Simulation summary

Q: What does hybrid DFT (HSE06) give for La2ZnO4 (space group Cmce)?
A: The volume per atom is 14.0 Å³/atom.

Q: What does Boltzmann equation in r²SCAN+rVV10 give for CuGa₂AsS₂ (space group #119)?
A: The proportion of κ_L due to wave-like phonon tunnelling at 300 K (Boltzmann equation, r2SCAN) is 1.00 %, the κ_L anisotropy (max/min) at 300 K from the r²SCAN phonon BTE is 1.50, the lattice thermal conductivity along the least conductive direction at 300 K (BTE, r2SCAN) is 8.64 W/m·K, the mean ratio of phonon line width to phonon frequency at 300 K (DFT-BTE, r2SCAN) is 1.56 % and the direction-averaged lattice thermal conductivity κ_L at 300 K from dispersion-corrected r2SCAN is 11.5 W/m·K.

Q: What does r²SCAN+rVV10 give for MgCd4Se5 (space group I-4)?
A: The calculated band-gap energy is 1.44 eV.

Q: What does G₀W₀@r²SCAN give for Nb₃Mo₃SnGe (space group #146)?
A: The G0W0/r2SCAN relative band narrowing at E_F is 0.00 %, the occupied quasiparticle bandwidth from one-shot GW on r2SCAN is 5.79 eV and the Z(E_F) from r2SCAN-based G0W0 is 0.724.

Q: What does DFT (r2SCAN) give for LaVO4 (space group P21/c) (temperature: 300)?
A: The κ_lat along the highest-conductivity axis (T = 300 K, r²SCAN) is 2.55 W/m·K, the direction-averaged phonon thermal conductivity of the isotopically pure crystal at 300 K from the Boltzmann transport equation with r2SCAN is 2.21 W/m·K, the 4-phonon to total scattering rate ratio for heat-carrying modes (phonon BTE, r2SCAN, 300 K) is 8.4 %, the cutoff MFP giving half of the total lattice thermal conductivity at 300 K by the BTE with the r2SCAN meta-GGA is 10.8 nm, the κ_lat along the a axis at 300 K from the phonon Boltzmann equation in r2SCAN is 1.94 W/m·K and the lattice thermal conductivity along the b axis at 300 K (BTE, r2SCAN) is 2.13 W/m·K.

Task: estimate the DFT (r2SCAN) result for the (10-12) surface of Ti4NbGe3 (space group P-31m).
Answer: WF 4.23 eV

Task: estimate the DFT (r2SCAN) result for Zn2Ti5N3 (space group R-3m).
Answer: ρ(300 K) for 8 nm × 8 nm wire (r2SCAN, SOC-corrected where applicable) 59.4 μΩ-cm, electron Drude lifetime τ_D at T = 300 K from r2SCAN, with spin–orbit correction if any 14.3 fs, electrical resistivity due to phonon scattering at 77 K in the Ziman approximation, using r2SCAN with any correction for spin-orbit interaction 6.21 μΩ-cm, unscreened free-carrier plasma energy (r2SCAN meta-GGA, any SOC correction included) 2.57 eV, temperature coefficient of the phonon-limited resistivity at 300 K (r2SCAN, with any spin-orbit correction) 0.412 % per K and ratio of the largest to the smallest principal resistivity 2.95

Q: What does DFT (r2SCAN) give for MgGa₂SiN₄ (space group #31)?
A: The mass per unit volume is 4.69 g cm⁻³, the E_hull (compound itself excluded from the hull) is 6 meV per atom and the crystal binding energy relative to isolated atoms is 4.91 eV per atom.

Task: estimate the DFT (r2SCAN) result for the (213̄0) surface of CaCu5-type LaNi₅.
Answer: WF 3.49 eV
In experiments on LaNi5 (phase not stated), the work function is 3.47 eV (1200 to 1450 K, thermionic, at maximum emission current, thermionic emission).

Task: estimate the r²SCAN+U result for the (1 1 0) surface of BiNi₂BP₂O₁₀ (space group #11).
Answer: E_vac − E_VBM 6.55 eV

Q: What does Eliashberg theory (on r²SCAN's linear response, with PBEsol's spin-orbit correction) give for Ta5W4 (space group I4/mmm)?
A: The r2SCAN λ⟨ω²⟩ with spin-orbit correction where applied is 126 meV² and the r2SCAN logarithmically averaged phonon energy ħω_log, with the spin-orbit coupling correction if any is 15.8 meV.

Q: What does DFT (r2SCAN) give for Y₂Ni₃In₅ (space group #36)?
A: The mass per unit volume is 7.81 g cm⁻³, the E_hull (compound itself excluded from the hull) is 35 meV per atom, the crystal binding energy relative to isolated atoms is 3.86 eV per atom and the density of states at the Fermi energy is 0.52 per eV per atom.

Task: estimate the r²SCAN+rVV10 result for SrZn(OH)4·H2O (space group P-1).
Answer: bulk modulus K 38 GPa

Q: What does DFT (r2SCAN) give for wollastonite-type CaGeO₃?
A: The static relative permittivity is 7.6.
Experimentally, CaGeO3 (phase not stated) has a static permittivity of 8.9 (ceramic, at 10 GHz).

Task: estimate the DFT (r2SCAN) result for pyroxene NaMnGe₂O₆.
Answer: net spin moment 0.40 μB per atom

Task: estimate the DFT (r2SCAN) result for ZnSiF6 (space group R-3).
Answer: E_form -3.12 eV per atom

Task: estimate the DFT (r2SCAN) result for Cu₂SnTeSe₂ (space group #44).
Answer: E_form -0.27 eV per atom

Task: estimate the DFT (r2SCAN) result for Ho2Pt5Si2 (space group P4/mmm).
Answer: E_form -1.20 eV per atom

Task: estimate the r²SCAN+rVV10 result for In₂Te₅ (space group #12) (gap: own, wavelength: 589, thickness: 500).
Answer: calculated absorption onset offset E_onset − E_g 0.51 eV, calculated Kane parameter E_p for the transition across the lowest direct bandgap 0.20 eV, refractive index at 589 nm 4.67 and 589 nm birefringence 1.674

Q: What does DFT (r2SCAN) give for HfZr₄C₄ (space group #12)?
A: The E_form is -0.97 eV per atom.

Task: estimate the G₀W₀@r²SCAN, with spin-orbit coupling where it matters, at 300 K result for Sr4Nb2O9 (space group P63/m).
Answer: G0W0 electron density-of-states effective mass 2.02 m0

Q: What does DFT (r2SCAN) give for Sc₂OSe₂ (space group #12)?
A: The maximum directional lattice thermal conductivity at 300 K from the Boltzmann transport equation with r2SCAN is 10.74 W/m·K.

Task: estimate the Boltzmann equation in the hybrid HSE06, with Cu's mass set to 16 result for BaCu2O2 (space group I41/amd) (temperature: 150, mass of: Cu, mass: 16.0).
Answer: ⟨κ_l⟩ (150 K, BTE, HSE06, one element assigned a different mass) 6.41 W/m·K, average isotopically pure lattice thermal conductivity at 150 K (BTE, HSE06, atomic mass of one element changed) 6.55 W/m·K, phonon ⟨Γ/ω⟩ at 150 K (HSE06, BTE, modified mass for one element) 2.69 %, off-diagonal share of the phonon thermal conductivity at 150 K in an HSE06 BTE calculation with the mass of one atomic species changed 4.16 %, relative contribution of four-phonon processes to the scattering of heat-carrying modes at 150 K, from the HSE06 Boltzmann transport equation with the atomic mass of one element modified 12.8 % and phonon mean free path at 50% cumulative lattice thermal conductivity at 150 K (BTE, HSE06, one element's mass changed) 45.0 nm

Q: What does DFT (r2SCAN) give for the (1 0 0) surface of YIr₂Ga₂ (space group #129)?
A: The E_surf is 1.64 J/m2.

Q: What does DFT-PBEsol give for Ba2Pd (space group Pnma)?
A: The bulk modulus K is 22 GPa.

Q: What does r²SCAN+rVV10 give for RbScMo2O8 (space group P-3m1)?
A: The calculated band-gap energy is 4.11 eV.

Q: What does DFT (r2SCAN) give for the (331) surface of Pb2ZrTiO6 (space group Fm-3m)?
A: The E_surf is 1.05 J/m2.

Task: estimate the Boltzmann equation in r²SCAN result for zinc-blende MgTe.
Answer: proportion of κ_L due to wave-like phonon tunnelling at 300 K (Boltzmann equation, r2SCAN) 0.64 %, κ_L anisotropy (max/min) at 300 K from the r²SCAN phonon BTE 1.00, minimum over directions of the r2SCAN lattice thermal conductivity (LTC) at 300 K 18.1 W/m·K, mean ratio of phonon line width to phonon frequency at 300 K (DFT-BTE, r2SCAN) 0.78 % and average lattice thermal conductivity at 300 K from the Boltzmann transport equation with r2SCAN 18.13 W/m·K

Q: What does hybrid DFT (HSE06) give for BiRuTe (space group #14)?
A: The calculated band-gap energy is 0.83 eV.

Q: What does HSEsol give for In3AlP4 (space group P-43m)?
A: The ε_∞ is 8.61, the minimum optical phonon frequency at q = 0 is 71 cm-1 and the highest Γ-point phonon frequency including LO–TO splitting is 431 cm-1.

Task: estimate the Boltzmann equation in the hybrid HSE06 result for ZrTe₄ (space group #124) (temperature: 600) (remark: without scattering by electrons; metallic, and in good metals electrons carry most of the heat; the lattice part leaves out scattering by electrons, so may be too high).
Answer: average κ_L at 600 K (HSE06, BTE) 2.25 W/m·K, phonon thermal conductivity κ_ph in the direction where it is lowest, from the Boltzmann equation with HSE06 at 600 K 1.84 W/m·K and HSE06 Boltzmann-transport lattice thermal conductivity anisotropy (highest/lowest direction) at 600 K 1.66

Q: What does DFT (r2SCAN) give for the (111) surface of MnP-type PdSi (space group Pnma)?
A: The E_surf is 1.28 J/m2.